Li4MoFe3P4 (Amm2), -3% biaxial strain in the (100) plane, other dimensions held by DFT (LDA) → N(E) within ~0.4 eV of EF 0.600 states/eV per atom, spin polarisation near the Fermi level -19.30 %, maximum spin magnetic moment on a single atom 0.823 μ_B
Ba2Ni5Ge4 (C2/m, monoclinic), +1.6% biaxial strain in the (010) plane, other dimensions held by DFT (PBEsol) → N(E) within ~0.4 eV of EF 0.602 states/eV per atom, total energy per atom referenced to zero strain 5.037 meV atom⁻¹, average in-plane stress (σxx + σyy)/2 (tensile > 0) 2.601 GPa
CoNi (Fd-3m, cubic) by BLYP → N(E) within ~0.4 eV of EF 1.165 states/eV per atom, spin polarisation near the Fermi level -65.31 %, maximum spin magnetic moment on a single atom 1.569 μ_B [experiment: CoNi (Fm-3m): ordered moment 1.8 μB (for Co, neutron diffraction)]
Fe2IrPd (P4/mmm, tetragonal), +1.6% biaxial strain in the (001) plane by DFT (PBE) (remark: doubtful: the average over energy may be far from the value at the Fermi level itself, and can even change the other way) → N(E) within ~0.4 eV of EF 0.809 states/eV per atom
LiCu3In2 (P-3m1, trigonal) by DFT (r2SCAN) → N(E) within ~0.4 eV of EF 0.359 states/eV per atom
TiIrO4 (P2_1/c, monoclinic), -1.5% uniaxial strain along [001] by DFT (PBE) → N(E) within ~0.4 eV of EF 0.387 states/eV per atom, total energy per atom referenced to zero strain 1.323 meV atom⁻¹, uniaxial normal stress (compression negative) -2.566 GPa
WMo2VS8 (Pmm2, orthorhombic) by r2SCAN+rVV10 → N(E) within ~0.4 eV of EF 0.217 states/eV per atom
IrCo2Cu2Al10 (P4mm, tetragonal), +2% biaxial strain in the (001) plane by RPBE → N(E) within ~0.4 eV of EF 0.454 states/eV per atom, total energy per atom referenced to zero strain 6.363 meV atom⁻¹, average in-plane stress (σxx + σyy)/2 (tensile > 0) 3.219 GPa
TiTaCo2Si2 (P2_1/m, monoclinic) by DFT (PBE) → N(E) within ~0.4 eV of EF 0.657 states/eV per atom
Pt7PdGeSi7 (Pm, monoclinic), -0.75% uniaxial strain along [001] by DFT (PBEsol) → N(E) within ~0.4 eV of EF 0.262 states/eV per atom, total energy per atom referenced to zero strain 0.459 meV atom⁻¹, uniaxial normal stress (compression negative) -1.318 GPa
TiV3O8 (Pmmm, orthorhombic) by DFT (r2SCAN) → N(E) within ~0.4 eV of EF 0.422 states/eV per atom, spin polarisation near the Fermi level 99.62 %, maximum spin magnetic moment on a single atom 0.932 μ_B
PtSb2 (P-3m1) by DFT (LDA) → N(E) within ~0.4 eV of EF 0.482 states/eV per atom
Ca3LaGe8 (P-4m2, tetragonal), +1% biaxial strain in the (100) plane, other dimensions held by DFT (r2SCAN) → N(E) within ~0.4 eV of EF 0.296 states/eV per atom, total energy per atom referenced to zero strain 1.593 meV atom⁻¹, average in-plane stress (σxx + σyy)/2 (tensile > 0) 1.277 GPa
LaYRu6Si4 (Pmmm, orthorhombic) by DFT (PBEsol) → N(E) within ~0.4 eV of EF 0.738 states/eV per atom
MnFe2Ni3 (Pmma, orthorhombic), +0.75% uniaxial strain along [001] by DFT (PBE) → N(E) within ~0.4 eV of EF 1.028 states/eV per atom, spin polarisation near the Fermi level -10.57 %, maximum spin magnetic moment on a single atom 2.652 μ_B, total energy per atom referenced to zero strain 0.309 meV atom⁻¹, uniaxial normal stress (compression negative) 1.340 GPa
Mn3Se2Te (P3m1, trigonal), on the lattice of Cu3Se2Te by DFT (PBEsol) → N(E) within ~0.4 eV of EF 0.804 states/eV per atom, spin polarisation near the Fermi level -12.44 %, maximum spin magnetic moment on a single atom 3.787 μ_B